Simulation summary

crystal  space group  case  lab value  functional  remark  result
(111)-oriented L12 TiIr₃ surface  Pm3̄m  8.9 Å film  -  DFT (PBEsol)  -  E_surf 2.88 J/m2
(010)-oriented Hf₂NiGeSi surface  C2/m  3.9 Å film  -  r²SCAN+rVV10  -  computed bandgap energy 0.00 eV
BaGeP2  I-42d  (110) surface, 10.2 Å film  -  HSE06 hybrid DFT  -  E_surf 0.46 J/m2
Ca₄BiTe₂I  I4/mmm  neutral antisite iodine on the calcium sublattice (next to 2 Bi, 2 I and 2 Te), 32-atom cell, from the pure elements  -  DFT (PBEsol)  doubtful  E_form 3.09 eV
SrY₂O₄  Cmcm  barium substituting for strontium, 1 in 4  -  DFT (PBEsol)  -  energy of substitution 0.43 eV
ordered MgS₀.₆Se₀.₄  Immm  -  -  DFT (PBEsol)  doubtful  CBM effective mass 0.32 m₀
MgCdHgS₃  Imm2  -  -  MS-PBEl  doubtful: it includes the strain energy of another functional's geometry  enthalpy of formation -0.71 eV/atom
Mn₃Cr₂Fe₃Co₃Si₅  R3m  -  -  r2SCAN meta-GGA  doubtful  cell volume per atom 11.1 Å3/atom
ordered In₀.₈Al₀.₂P₀.₆Sb₀.₄  I4̄m2  -  -  PET-OMat-S (machine-learned potential)  -  bulk modulus B 50 GPa
MgTaPd6  P4/mmm  Mn substituting for Mg, 1 in 4  -  DFT (PBEsol)  -  density of electronic states g(E) within roughly 0.4 eV on either side of the Fermi level 0.521 states/eV per atom; spin polarization around the Fermi energy 8.05 %; total spin moment per cell 4.131 μ_B; maximum atom-resolved spin moment 3.989 μ_B
(100)-oriented HfCoSi surface  P4/nmm  5.5 Å film  -  r²SCAN+rVV10  -  E_vac − E_F 4.23 eV
ordered Ga₀.₂₅Al₀.₇₅N  P4̄m2  neutral vacancy on the aluminum sublattice (site 2 of 2), 32-atom cell  -  PBEsol+SOC  doubtful  total spin moment per cell 0.499 μ_B; maximum atom-resolved spin moment 0.163 μ_B; maximum absolute site-resolved orbital moment m_orb 0.000 μ_B
ordered In₀.₂Al₀.₈P₀.₂As₀.₈  Cm  -  -  DFT (PBEsol)  without LO-TO splitting  highest-frequency Γ mode without LO–TO splitting 410 1/cm
ordered AlP₀.₄As₀.₂Sb₀.₄  Imm2  -  -  DFT (PBEsol)  -  bulk modulus B 68 GPa
(100)-oriented CaAu₂In₂ surface  I4/mmm  6.5 Å film  -  DFT (PBEsol)  doubtful  density of electronic states g(E) within roughly 0.2 eV on either side of the Fermi level 0.676 states/eV per atom
(112̄0)-oriented Pd₅AgSn₃ surface  P6₃/mcm  7.9 Å film  -  DFT (PBEsol)  -  E_surf 1.29 J/m2
Hf6GaSb2  P-62m  (10-10) surface, 13.0 Å film  -  r2SCAN meta-GGA  -  E_vac − E_F 3.85 eV
Mg₃YCu₈  Cm  nickel substituting for copper (site 1 of 4), 1 in 24  -  DFT (PBEsol)  -  density of electronic states g(E) within roughly 0.4 eV on either side of the Fermi level 0.464 states/eV per atom
ilmenite-type ZnTiO3  R-3  Re substituting for Zn, 1 in 8  undoped ZnTiO3 (R-3): band gap 3.1 eV  optB88-vdW  -  computed largest spacing between adjacent energy levels near the Fermi level 1.770 eV; computed occupied-unoccupied gap 0.000 eV
CeS₂  Fm3̄m  -  -  DFT (PBEsol)  -  G_VRH 22.75 GPa; Hill-averaged Young's modulus 62.63 GPa; C11 138.5 GPa; C12 57.68 GPa; C44 15.18 GPa; ν (Hill average) 0.377
In6Ga6As11P  Amm2  -  -  DFT (PBEsol)  -  enthalpy of formation -0.17 eV/atom
4Hb-TaS₂  -  selenium substituting for sulfur (site 1 of 2), 1 in 24  -  HSE06+D3(BJ)  -  density of electronic states g(E) within roughly 0.4 eV on either side of the Fermi level 0.406 states/eV per atom
SrAg₂GaS₄  I4̄2m  -  -  r2SCAN meta-GGA  -  density of electronic states g(E) within roughly 0.2 eV on either side of the Fermi level 0.352 states/eV per atom
KBaBi  P63/mmc  -  -  r2SCAN meta-GGA  -  computed lowest direct band-gap energy E_dir 0.363 eV